Simulation summary

| compound | system | functional | remark | result |
|---|---|---|---|---|
| bare tungsten(110) | reaction HfI4 → HfI3* + I* at a full inhibitor layer of aniline (bound by aniline → C6H6N* + ½ H2; 2.7 per nm²), less one molecule per cell,, 1.48 nm² cell | r²SCAN+rVV10 | - | qB(reacting Hf, TS) from Bader charge analysis 1.63 e; qB(reacting I, TS) from Bader charge analysis -0.41 e |
| a-HfO2 with an OH site density of 6.7 sites/nm² | reaction [CH3S]* + HfCl4 → Cl* + [CH3S]HfCl3 at a full inhibitor layer of methanethiol (bound by MeSH + OH* → CH3S* + H2O; 3.3 per nm²), less one molecule per cell,, 1.19 nm² cell, gas at 10 Pa | transition-state theory on ωB97M-V//r²SCAN+rVV10 | not checked against measurements; from a constrained structure, not a true saddle; in the adsorbed product the ligand only bridges to the surface; one patch of a glass that a learned potential made; the true top may be higher; with estimated vibrations | log10 of the net turnover frequency in s⁻¹ at 150 °C, neglecting competing reactions -1.3; log10 of the net turnover frequency in s⁻¹ at 250 °C, neglecting competing reactions 1.6; log10 of the net turnover frequency in s⁻¹ at 350 °C, neglecting competing reactions 3.9 |
| amorphous WO3 with 4.1 OH per nm² (a model of tungsten's native oxide), carrying the product of O-H* + Ru(dmpd)2 → O-Ru(dmpd)* + Hdmpd | reaction Ru(dmpd)* + H2 → RuH(dmpd)* + H* (with that H on an atom that held the fragment), 1.46 nm² cell | r²SCAN+rVV10 | not checked against measurements; one patch of a glass that a learned potential made; the path was followed in a higher electronic state; the precursor's own reaction is doubtful | ΔEr for forming the adsorbed products from the non-interacting reactants, with the surface annealed 0.42 eV |
| α-cristobalite SiO2(101) with 4.9 Cl per nm² | reaction RuCp2 → Ru(C5H5)* + C5H5* (opening one of the surface's Si-O bonds; RuCp2 = bis(cyclopentadienyl)ruthenium), 1.63 nm² cell | rev-vdW-DF2//r²SCAN+rVV10 | not checked against measurements; other bonds change too | reaction energy with the products still adsorbed, referenced to the separated reactants 5.33 eV |
| bare (100) face of TiN | MoCl5 adsorbed on a full inhibitor layer of phenylphosphonic acid (bound by PhPO3H2 → PC6H6O3* + ½ H2; 4.5 per nm²), 1.78 nm² cell, gas at 10 Pa | transition-state theory on rev-vdW-DF2//r²SCAN+rVV10 | not checked against measurements; each molecule is taken to wait as the bound ion; the adsorbed precursor is ionized, so this holds only at about one per cell; with estimated vibrations | log10 θ_mol,eq (fractional, non-reactive) at 400 °C -2.7 |
| bare Ta(110) | inhibitor layer of butanethiol (bound by BuSH → C4H9S* + ½ H2), 1.23 nm² cell | optB88-vdW//r²SCAN+rVV10 | r2SCAN+rVV10 missed its lab check on layers' densities and losses | incremental reaction energy per molecule from 0 to 0.8 molecules per nm² -3.21 eV |
| bare copper(111) | HfCl4 adsorbed on a full inhibitor layer of isopropanol (bound by iPrOH → C3H7O* + ½ H2; 3.4 per nm²), less one molecule per cell,, 1.48 nm² cell | transition-state theory on rev-vdW-DF2//r²SCAN+rVV10 | not checked against measurements; with estimated vibrations | activation energy for molecular desorption from the Arrhenius equation at 250 °C 0.57 eV; common logarithm of k_des in s⁻¹ for the molecularly adsorbed species leaving intact at 150 °C 10.0; common logarithm of k_des in s⁻¹ for the molecularly adsorbed species leaving intact at 250 °C 11.3; common logarithm of k_des in s⁻¹ for the molecularly adsorbed species leaving intact at 350 °C 12.2 |
| a-Al2O3 with an OH site density of 7.2 sites/nm² | H2O adsorbed on a full inhibitor layer of butylphosphonic acid (bound by BuPO3H2 + OH* → PC4H10O3* + H2O; 5.4 per nm²), 1.11 nm² cell | transition-state theory on r²SCAN+rVV10 | this method missed its lab check on layers' densities and losses; one patch of a glass that a learned potential made; the reference surface relaxed to a lower form; the slab has a lower form | activation energy for molecular desorption from the Arrhenius equation at 250 °C 0.32 eV; common logarithm of k_des in s⁻¹ for the molecularly adsorbed species leaving intact at 150 °C 12.0; common logarithm of k_des in s⁻¹ for the molecularly adsorbed species leaving intact at 250 °C 12.7 |
| bare ruthenium(0001) | reaction imidazole → C3H3N2* + H* (by C-H scission), 1.01 nm² cell, gas at 10 Pa | transition-state theory on optB88-vdW//r²SCAN+rVV10 | r2SCAN+rVV10 missed its lab check on sticking probabilities; a lower path may exist; assumes that the H is carried off | log10 of the net turnover frequency in s⁻¹ at 150 °C, neglecting competing reactions 4.5; log10 of the net turnover frequency in s⁻¹ at 250 °C, neglecting competing reactions 4.4; log10 of the net turnover frequency in s⁻¹ at 350 °C, neglecting competing reactions 4.4; log10 of the net turnover frequency in s⁻¹ at 450 °C, neglecting competing reactions 4.4 |
| clean p(2×2)-reconstructed Si0.5Ge0.5(100) surface with asymmetric dimers | reaction Si3H8 → Si2H5* + SiH3*, 1.22 nm² cell, gas at 10 Pa | transition-state theory on HSE06-D3(BJ)//r²SCAN+rVV10 | r2SCAN+rVV10 missed its lab check on sticking probabilities; a lower path may exist; one random arrangement of the alloy; with estimated vibrations | log10 k_fwd (k_fwd in s⁻¹, adsorbed reactant) at 250 °C 6.5 |
| bare platinum(111) | H2 adsorbed on a full inhibitor layer of butanethiol (bound by BuSH → C4H9S* + ½ H2; 5.4 per nm²), 1.67 nm² cell | r²SCAN+rVV10 | this method missed its lab check on layers' densities and losses; the reference surface relaxed to a lower form | molecular adsorption energy, E(surface + molecule) − E(surface) − E(molecule) -0.03 eV |
| wurtzite CoO(0001) with 5.7 bridging OH per nm² (a model of native cobalt oxide) | HfCl4 adsorbed on a full inhibitor layer of butylphosphonic acid (bound by BuPO3H2 → PC4H10O3* + H*; 2.8 per nm²), less one molecule per cell,, 1.40 nm² cell, gas at 10 Pa | transition-state theory on r²SCAN+rVV10 | not checked against measurements; with estimated vibrations | log10 θ_mol,eq (fractional, non-reactive) at 250 °C 0.0 |
| hydroxylated monoclinic ZrO2(-111) (4.5 bridging OH per nm²) bearing the product of O-H* + MoOCl4 → O-MoOCl3* + HCl | H2 adsorbed, 1.33 nm² cell, gas at 10 Pa | transition-state theory on r²SCAN+rVV10 | not checked against measurements | log10 θ_mol,eq (fractional, non-reactive) at 250 °C -8.0 |
| hexagonal-phase La2O3(0001) hydroxylated to 10.0 OH groups/nm² | reaction O-H* + HfCp(NMe2)3 → O-Hf(C5H5)(NMe2)2* + HNMe2 (HfCp(NMe2)3 = (cyclopentadienyl)tris(dimethylamido)hafnium), 1.20 nm² cell | r²SCAN+rVV10 | this method missed its lab check on barriers; the slab has a lower form; the surface has many forms, and lower ones may exist | ETS relative to the separated reactants -1.10 eV |
| bare Mo(110) | AlCl3 adsorbed on a full inhibitor layer of butanethiol (bound by BuSH → C4H9S* + ½ H2; 5.9 per nm²), less one molecule per cell,, 1.54 nm² cell | optB88-vdW//r²SCAN+rVV10 | not checked against measurements; it binds more strongly between the inhibitors | molecular adsorption energy, E(surface + molecule) − E(surface) − E(molecule) -0.67 eV |
| Si(100)-(2×1), with one H on each dimer atom, carrying the product of Si-H* + Mo(NMe2)4 → Si-Mo(NMe2)3* + HNMe2 | reaction Mo(NMe2)3* + H2 → MoH(NMe2)2* + HNMe2, 1.18 nm² cell | optB88-vdW//r²SCAN+rVV10 | not checked against measurements; a lower path may exist; the precursor's own reaction is doubtful | transition-state energy relative to the adsorbed state 1.16 eV; ETS relative to the separated reactants 0.94 eV |
| bare cobalt(0001) | trimethoxy(propyl)silane adsorbed, 1.47 nm² cell, gas at 10 Pa | transition-state theory on r²SCAN+rVV10 | - | log10 θ_mol,eq (fractional, non-reactive) at 250 °C -1.9 |
| amorphous Si3N4 surface with 4.3 NH2 nm⁻² and 4.3 NH nm⁻² | reaction N-H* + Rh(acac)3 → N-Rh(acac)2* + Hacac (Rh(acac)3 = tris(acetylacetonato)rhodium), 2.33 nm² cell | HSE06-D3(BJ)//r²SCAN+rVV10 | not checked against measurements; its edge-sharing tetrahedra may be unusually reactive; one patch of a glass that a learned potential made; the slab has a lower form | reaction energy with the products still adsorbed, referenced to the separated reactants -0.30 eV; reaction energy between isolated reactants and isolated products 0.97 eV; energy required to desorb the gaseous product 1.26 eV |
| amorphous MoO3 with 4.1 OH per nm² (a model of molybdenum's native oxide), carrying the product of O-H* + Ru(C6H6)(chd) → O-Ru(C6H6)(chd·H)* | reaction Ru(C6H6)(chd·H)* + H2 → RuH(C6H6)* + chd·H2, 1.46 nm² cell, gas at 10 Pa | transition-state theory on rev-vdW-DF2//r²SCAN+rVV10 | not checked against measurements; a lower path may exist; one patch of a glass that a learned potential made; the precursor's own reaction is doubtful; with estimated vibrations | log10 k_fwd (k_fwd in s⁻¹, adsorbed reactant) at 250 °C -3.4 |
| bare (001) surface of tetragonal β-Mo2N-type W2N | MoCl5 adsorbed, 1.46 nm² cell | r²SCAN+rVV10 | the slab has a lower form | shortest adsorbate–surface Cl–W distance (Cl of the adsorbate, W of the surface) 2.41 Å; maximum adsorption-induced Mo–Cl bond stretching in the molecule 11 %; net Bader charge of the adsorbed molecule -1.58 e |
| bare cubic TaN(100), distorted | reaction Ru(chd)(CO)3 → C9H7O3Ru* + H* (by C-H scission, on the surface's metal atoms; Ru(chd)(CO)3 = tricarbonyl(1,3-cyclohexadiene)ruthenium), 1.54 nm² cell, gas at 10 Pa | transition-state theory on r²SCAN+rVV10 | this method missed its lab check on sticking probabilities; a structure isn't fully relaxed; its electronic state is in doubt; other bonds change too; the ideal slab's distortion is peculiar to this cell | log10(k_rev/s⁻¹) at 250 °C 2.4 |
| hydroxylated rutile SnO2(110), with 4.7 terminal OH and 4.7 bridging OH per nm² | reaction O-H* + MoF6 → O-MoF5* + HF, 1.29 nm² cell | HSE06-D3(BJ)//r²SCAN+rVV10 | r2SCAN+rVV10 missed its lab check on barriers; a lower path may exist; a proton moves first, over the path's highest saddle; sensitive to the slab's thickness | transition-state energy of a proton's move on adsorption (relative to the separated reactants) -0.39 eV |
| disordered RuO2 layer on Ru(0001), with 3.8 OH per nm² (a model of ruthenium's native oxide) | reaction Ru(tmm)(CO)3 → Ru(tmm)(CO)2* + CO (Ru(tmm)(CO)3 = tricarbonyl(trimethylenemethane)ruthenium) at a full inhibitor layer of butylphosphonic acid (bound by BuPO3H2 + OH* → PC4H10O3* + H2O; 3.8 per nm²), less one molecule per cell,, 1.57 nm² cell | r²SCAN+rVV10 | not checked against measurements; from a constrained structure, not a true saddle; one patch of a glass that a learned potential made; the reference layer relaxed to a lower form | transition-state energy relative to the adsorbed state 3.54 eV |
| AlN(0001), with NH2 on three in four of the top Al atoms and NH3 on the rest, carrying the product of N-H* + Ru(EtCp)(dmpd) → N-Ru(EtCp)* + Hdmpd | reaction Ru(EtCp)* + H2 → RuH* + EtCpH, 1.00 nm² cell, gas at 10 Pa | transition-state theory on optB88-vdW//r²SCAN+rVV10 | not checked against measurements; a structure isn't fully relaxed; the polar slab has an unscreened field; the precursor's own reaction is doubtful | −kB d ln k_des/d(1/T) of the gaseous product at 250 °C 2.20 eV; log10(k_des/s⁻¹) of the gaseous product at 250 °C -2.7 |